Calculated properties

tetragonal LaPt₂SiSn [P4/nmm] by r2SCAN => permittivity at 633 nm (ε1) -2.0, permittivity at 633 nm (ε2) 20
orthorhombic TiV₁₄W [Cmmm] by r2SCAN => site moments (Ti) 0.36 μB, site moments (W) -0.12 μB
monoclinic CaCs₂PaSe₄ [P2/m] by r²SCAN+rVV10 => mean Bader basin volume (Cs) 37.9 Å³, mean Bader basin volume (Ca) 14.2 Å³, mean Bader basin volume (Pa) 21.9 Å³, mean Bader basin volume (Se) 38.8 Å³
Gd3InS6 [Pnnm] by r2SCAN => mean Bader charge (Gd) 1.94 e, mean Bader charge (In) 1.44 e, mean Bader charge (S) -1.21 e
rhombohedral Bi₂Te₃ by GW (G0W0 from r²SCAN) => theoretical band gap 0.88 eV [lab value: band gap = 0.15 eV (0 K)]
VO(AsO4) [P21/c] by r2SCAN => elastic constant (C11) 212 GPa, elastic constant (C12) 7.9 GPa, elastic constant (C13) 8.9 GPa, elastic constant (C22) 39.2 GPa, elastic constant (C23) 18.2 GPa, elastic constant (C33) 203 GPa
orthorhombic EuH₄Zn [Pnma] by r²SCAN+U => mean spins with what they induce (Eu) 7 μB
rhombohedral Ba₃La₃MgSe₈ [R-3m] by r²SCAN+rVV10 => interband ε2 (0.5 eV) 0.49, interband ε2 (0.75 eV) 0.10, interband ε2 (1 eV) 0.11, interband ε2 (1.25 eV) 0.49, interband ε2 (1.5 eV) 0.46, interband ε2 (2 eV) 0.79
monoclinic As₄Cu₂Pd₂Ti₃ [Pm] by r2SCAN => formation energy -0.62 eV/atom
monoclinic CrLi₃Np₂Se₆ [C2/m] by r2SCAN => energy above hull 51 meV/atom, cohesive energy 4.17 eV/atom, density 6.19 g/cm³, formation energy with spin-orbit coupling -1.466 eV/atom
orthorhombic NiPt₃ [Pmmn] by r2SCAN => plasma frequency 5.24 eV, rms Fermi velocity 3.70 ×10⁵ m/s, resistivity times mean free path 7.69 ×10⁻¹⁶ Ω m², lowest plasma frequency 4.37 eV, highest plasma frequency 5.88 eV, resistivity times mean free path along best axis 6.08 ×10⁻¹⁶ Ω m²
monoclinic CuO₃Se [C2/m] by r²SCAN+U+rVV10 => mean spins with what they induce (Cu) 1 μB
NaInAs2O7 [C2/c] by r2SCAN => hole mass (at 2° from c) 5.0 m_e, hole mass (at 2° from the normal to the bc plane) 36 m_e
Pt7Ag5 [Pmm2] by r2SCAN => elastic constant (C11) 317 GPa, elastic constant (C12) 115 GPa, elastic constant (C13) 151 GPa, elastic constant (C22) 265 GPa, elastic constant (C23) 163 GPa, elastic constant (C33) 231 GPa
monoclinic C₁₄H₁₀CdN₂O₅ [P2/c] by r²SCAN+rVV10 => electron density of states mass 5.7 m_e, effective density of conduction states at 300 K 3.4e+20 per cm³, distance to the next conduction band 0.00 eV, hole mass 45 m_e, hole density of states mass 18 m_e, effective density of valence states at 300 K 1.9e+21 per cm³
monoclinic Al₂As₃Ga [Cc] by HSE06 => theoretical least direct gap 2.35 eV, theoretical band gap with spin-orbit coupling 1.98 eV